Simulation summary

Compound	System	Method	Remark	Result
a-InGaZnO (In:Ga:Zn = 5:1:6)	O atom (of a hydroxyl; neighbours Zn at 2.10 Å (which has 4 O), In at 2.28 Å (5 O), In at 2.36 Å (6 O); H at 0.998 Å; 1.0 Å from the defect) at interstitial H (charge +1; as a hydroxyl; nearest metals Zn at 2.5 Å, In at 2.6 Å, In at 2.7 Å, In at 3.1 Å and Ga at 3.2 Å), smeared by 1 eV, energy axis anchored to the peak position measured for ZnO	r2SCAN with a full core hole	such values missed their lab check; a learned potential made the glass	onset of the O K-edge absorption (where the cross-section reaches 0.25 Mb) 532.78 eV; centroid of the O K-edge absorption (over 528 to 548 eV) 539.36 eV; peak energy of the O K-edge absorption (1st of 2 peaks) 534.4 eV; peak energy of the O K-edge absorption (2nd of 2 peaks) 538.5 eV
V_O defect in the interface region of a-Al₂O₃ on a-InGaZnO₄	2.5 Å into the amorphous InGaZnO4 from interface 2, total charge +2, reaction: H in the O vacancy + H on a nearby anion → the vacancy + H2	HISS	one path at one site in one model; an end point may not be fully relaxed; not checked against measurements	reverse barrier 0.65 eV